Computed values

Q: What does r2SCAN give for tetragonal CaPt<sub>2</sub>Si<sub>2</sub> [P4/nmm]?
A: The number of 5d electrons per platinum atom in filled states is 9.0, the Pt 5d-band center vs. E<sub>F</sub> (occupied states) is -4.43 eV, the number of 3p electrons per silicon atom in filled states is 3.0 and the Si 3p-band center vs. E<sub>F</sub> (occupied states) is -4.11 eV.

Task: estimate the r2SCAN result for hexagonal Hf<sub>3</sub>Zr<sub>3</sub>IrSb<sub>2</sub> [P-62m].
Answer: number of 5d electrons per hafnium atom in filled states 3.0, Hf 5d-band center vs. E<sub>F</sub> (occupied states) -2.08 eV, number of 4d electrons per zirconium atom in filled states 3.2, Zr 4d-band center vs. E<sub>F</sub> (occupied states) -1.80 eV, number of 5d electrons per iridium atom in filled states 7.8 and Ir 5d-band center vs. E<sub>F</sub> (occupied states) -3.49 eV

Q: What does r2SCAN give for LaB12H12 [P31c]?
A: The number of 5d electrons per lanthanum atom in filled states is 1.4, the occupied La 5d band center relative to the valence band maximum is -5.45 eV, the number of 4f electrons per lanthanum atom in filled states is 0.4, the occupied La 4f band center relative to the valence band maximum is -1.11 eV, the number of 2p electrons per boron atom in filled states is 2.3 and the occupied B 2p band center relative to the valence band maximum is -7.69 eV.

Q: What does r²SCAN+rVV10 give for RbTaS3 [P21/m]?
A: The number of 4p electrons per rubidium atom in filled states is 6.0, the occupied Rb 4p band center relative to the valence band maximum is -10.17 eV, the number of 5d electrons per tantalum atom in filled states is 3.6, the number of 3p electrons per sulfur atom in filled states is 4.6 and the occupied S 3p band center relative to the valence band maximum is -2.20 eV.

Q: What does r²SCAN+rVV10 give for C3H4N2OS [P21/c]?
A: The number of 2p electrons per carbon atom in filled states is 2.3, the occupied C 2p band center relative to the valence band maximum is -5.54 eV, the number of 1s electrons per hydrogen atom in filled states is 0.5, the occupied H 1s band center relative to the valence band maximum is -6.33 eV, the number of 2p electrons per oxygen atom in filled states is 4.6 and the occupied O 2p band center relative to the valence band maximum is -3.09 eV.

Q: What does r2SCAN give for rhombohedral CuMgTi(PO<sub>4</sub>)<sub>3</sub> [R3c]?
A: The number of 2p electrons per oxygen atom in filled states is 5.0 and the occupied O 2p band center relative to the valence band maximum is -3.10 eV.

Task: estimate the r2SCAN result for hexagonal Sr<sub>2</sub>Au<sub>6</sub>Sn<sub>3</sub> [P-62m].
Answer: number of 5d electrons per gold atom in filled states 9.7, Au 5d-band center vs. E<sub>F</sub> (occupied states) -4.65 eV, number of 5s electrons per tin atom in filled states 1.6, Sn 5s-band center vs. E<sub>F</sub> (occupied states) -7.78 eV, number of 5p electrons per tin atom in filled states 3.3 and Sn 5p-band center vs. E<sub>F</sub> (occupied states) -3.18 eV

Task: estimate the r2SCAN result for stenonite (Sr<sub>2</sub>Al(CO<sub>3</sub>)F<sub>5</sub>).
Answer: number of 2p electrons per fluorine atom in filled states 5.7 and occupied F 2p band center relative to the valence band maximum -3.54 eV

Q: What does r2SCAN give for rhombohedral SrBi<sub>2</sub>SnO<sub>6</sub> [R3]?
A: The number of 6s electrons per bismuth atom in filled states is 1.8, the occupied Bi 6s band center relative to the valence band maximum is -8.40 eV, the number of 6p electrons per bismuth atom in filled states is 1.4, the occupied Bi 6p band center relative to the valence band maximum is -3.39 eV, the number of 5s electrons per tin atom in filled states is 0.7 and the occupied Sn 5s band center relative to the valence band maximum is -6.10 eV.

Task: estimate the r2SCAN result for cubic CrMnRhGe [F-43m].
Answer: number of 3d electrons per chromium atom in filled states 5.2, Cr 3d-band center vs. E<sub>F</sub> (occupied states) -2.76 eV, number of 3d electrons per manganese atom in filled states 5.5, Mn 3d-band center vs. E<sub>F</sub> (occupied states) -3.47 eV, number of 4d electrons per rhodium atom in filled states 8.4 and Rh 4d-band center vs. E<sub>F</sub> (occupied states) -3.56 eV

Task: estimate the r2SCAN result for Na2GeOS2 [Cmc21].
Answer: number of 3p electrons per sulfur atom in filled states 4.9 and occupied S 3p band center relative to the valence band maximum -1.31 eV

Task: estimate the r2SCAN result for YSn2Ge [P4/mmm].
Answer: number of 4s electrons per germanium atom in filled states 1.6, Ge 4s-band center vs. E<sub>F</sub> (occupied states) -8.08 eV, number of 4p electrons per germanium atom in filled states 2.6 and Ge 4p-band center vs. E<sub>F</sub> (occupied states) -2.93 eV

Q: What does r2SCAN give for tetragonal LaPd<sub>2</sub>Sb<sub>2</sub> [I4/mmm]?
A: The number of 5d electrons per lanthanum atom in filled states is 2.1, the La 5d-band center vs. E<sub>F</sub> (occupied states) is -2.45 eV, the number of 4f electrons per lanthanum atom in filled states is 0.2, the La 4f-band center vs. E<sub>F</sub> (occupied states) is -1.66 eV, the number of 4d electrons per palladium atom in filled states is 9.4 and the Pd 4d-band center vs. E<sub>F</sub> (occupied states) is -3.38 eV.

Task: estimate the r2SCAN result for kuksite (Pb<sub>3</sub>Zn<sub>3</sub>(TeO<sub>6</sub>)(PO<sub>4</sub>)<sub>2</sub>).
Answer: number of 6s electrons per lead atom in filled states 1.9, occupied Pb 6s band center relative to the valence band maximum -4.87 eV, number of 6p electrons per lead atom in filled states 0.9, occupied Pb 6p band center relative to the valence band maximum -2.82 eV, number of 3d electrons per zinc atom in filled states 9.9 and occupied Zn 3d band center relative to the valence band maximum -3.89 eV

Q: What does r2SCAN give for monoclinic Ba<sub>2</sub>Ir<sub>2</sub>Sn<sub>2</sub>N [C2/m]?
A: The number of 5p electrons per tin atom in filled states is 3.0, the Sn 5p-band center vs. E<sub>F</sub> (occupied states) is -2.67 eV, the number of 2p electrons per nitrogen atom in filled states is 4.1 and the N 2p-band center vs. E<sub>F</sub> (occupied states) is -5.57 eV.

Task: estimate the r2SCAN result for tetragonal Mn<sub>13</sub>Si<sub>3</sub> [P4mm].
Answer: number of 3d electrons per manganese atom in filled states 5.8, Mn 3d-band center vs. E<sub>F</sub> (occupied states) -2.76 eV, number of 3p electrons per silicon atom in filled states 3.4 and Si 3p-band center vs. E<sub>F</sub> (occupied states) -4.32 eV